Computed values

hexagonal Mn₃N (#182), (112̄1) surface plane by DFT-r2SCAN (remark: on (11−21), next to Mn) -> r2SCAN N₂* dissociation barrier 0.52 eV, energy of dissociatively adsorbed N₂ with adjacent fragments, using the r²SCAN functional -2.50 eV, r2SCAN transition-state energy for N₂ dissociation -0.22 eV
rhombohedral Ga₂Ru₅La₂ (#166), (0001) surface plane by DFT-r2SCAN (remark: on (0001), next to La and Ru) -> r2SCAN N₂* dissociation barrier 0.56 eV, energy of dissociatively adsorbed N₂ with adjacent fragments, using the r²SCAN functional -2.41 eV